Si3Ge3N8 (Cc); PET-OMAD-S (machine-learned potential); modulus of rigidity (Hill average) 103.5 GPa; Hill-averaged Young's modulus 263.7 GPa; maximum zone-centre vibrational frequency of the computational cell 971.0 cm⁻¹; mixing enthalpy with respect to P31c Si$_3$N$_4$ and P31c Ge$_3$N$_4$ 0.421 meV/atom; Poisson's ratio (Voigt–Reuss–Hill average) 0.273; H$_V$ (empirical estimate) 15.63 GPa
Ca$_2$Fe$_2$OS$_2$F$_2$ (I4/mmm); PBEsol; enthalpy of formation -2.1 eV/atom
In$_3$AlN$_3$Sb (P3m1); HSE06; minimum optical phonon frequency ω$_{min}$ at the Γ point (imaginary modes negative) 44.24 cm⁻¹
Sr$_2$MnSnO$_6$ (I4/m), +2.4% biaxial strain in the (001) plane, other dimensions held; HSE06; average nearest-neighbour interatomic distance 2.080 Å; shortest O–neighbor distance in the first coordination shell 1.904 Å; maximum distance from O to its first-shell neighbors 2.079 Å
Cs$_2$PbZn$_2$Se$_3$S (Cm); r2SCAN+rVV10; theoretical minimum direct band gap 1.917 eV
B20 PtAl (P2$_1$3); EAM (force field); minimum optical phonon frequency ω$_{min}$ at the Γ point (imaginary modes negative) 46.74 cm⁻¹
LiInTe$_2$ (P-3m1), +1.5% uniaxial strain along [11-20], other dimensions held; LDA; energy relative to the unstrained structure 1.047 meV/atom; uniaxial stress (tension positive) 1.067 GPa
ZnSiO3 (R3c); rigid-ion Morse (force field); K$_0$ 190 GPa [experiment: ZnSiO3 (ilmenite): bulk modulus 216 GPa (K' assumed 4, static compression XRD)]
Sc$_4$Ir$_3$ (R-3m); r2SCAN+SOC; enthalpy of formation -1.0 eV/atom
ZrPd6In (P4/mmm); HISS; theoretical band gap 0.0 eV
Cu2HgGeSSe3 (Cm); HSE06; theoretical band gap 0.7 eV
rhombohedral Al4C3 (R-3m), -3% biaxial strain in the (10-10) plane, other dimensions held; r2SCAN; theoretical band gap 1.4 eV [experiment: unstrained Al4C3 (R-3m): band gap 3.0 eV (approximate value)]
TiSn2Se6 (C2/m); r2SCAN (remark: doubtful: the gap is so narrow that the bands may be crossed or inverted); theoretical minimum direct band gap 0.446 eV
CdHgSeS (Cc); Stillinger-Weber (force field); modulus of rigidity (Hill average) 28.03 GPa; Hill-averaged Young's modulus 72.46 GPa; maximum zone-centre vibrational frequency of the computational cell 353.8 cm⁻¹; mixing enthalpy with respect to I-42d CdHgSe$_2$ and I-42d CdHgS$_2$ 2.752 meV/atom; Poisson's ratio (Voigt–Reuss–Hill average) 0.293; polycrystalline P-wave velocity 3.787 km/s
MgHgBeS3 (Imm2), -3% biaxial strain in the (001) plane; HSE06; minimum optical phonon frequency ω$_{min}$ at the Γ point (imaginary modes negative) 36.36 cm⁻¹
La3CuSnSe7 (P63, no. 173), -2.4% biaxial strain in the (0001) plane; r2SCAN; energy relative to the unstrained structure 4.656 meV/atom; average in-plane normal stress (+ tensile, − compressive) -1.013 GPa